First-principles data

Within PBEsol on HSE06 geometries, Ga on Mg's site next to a vacancy of Mg in MgO (Fm-3m) (charge +1, spin 1, about C2v symmetry, nucleus: Mg with 6 O at 2.01 to 2.23 Å, 2.23 Å from the atom with the most spin, mean of 2 alike) is found to have a quadrupole coupling eQVzz/h of ²⁵Mg of 2.84 MHz and a net spin on the atom (in its Voronoi cell) of 0.006 electrons.
Within r²SCAN on HSE06 geometries, a Mg–Mg defect pair (Mg_Al–Mg_Al) in corundum (Al2O3) (charge +1, spin 3/2, about C1 symmetry, nucleus: Mg with 6 O at 1.90 to 2.28 Å, part of the defect, 2.01 Å from the atom with the most spin) (remark: the ground state is unsure) is found to have a quadrupole coupling eQVzz/h of ²⁵Mg of -7.28 MHz and a net spin on the atom (in its Voronoi cell) of 0.002 electrons.
Within PBEsol on HSE06 geometries, a Mg–Mg defect pair (Mg_Al–Mg_Al) in AlN (charge 0, spin 1, about Cs symmetry, nucleus: Mg with 4 N at 1.99 to 2.19 Å, part of the defect, 2.19 Å from the atom with the most spin) is found to have a quadrupole coupling eQVzz/h of ²⁵Mg of 15.5 MHz and a net spin on the atom (in its Voronoi cell) of 0.020 electrons.
Within r²SCAN on HSE06 geometries, C on Si's site next to Mg on Si's site in 4H-SiC (P63mc) (4H polytype, charge -1, spin 1/2, on the quasi-cubic site of Si and the quasi-cubic site of Si, about C1 symmetry, nucleus: Mg with 4 C at 2.07 to 2.26 Å, part of the defect, 2.26 Å from the atom with the most spin) is found to have a quadrupole coupling eQVzz/h of ²⁵Mg of 17.5 MHz and a net spin on the atom (in its Voronoi cell) of 0.055 electrons.